Calculated properties

r²SCAN gives diffusion of the interstitial O along the Σ5 (210)[001] symmetric tilt grain boundary in fluorite NiSi2 (remark: not checked against measurements; some host atoms leave their sites in the lowest form) a segregation energy from the same defect in bulk NiSi2 (negative if bound) of -2.06 eV.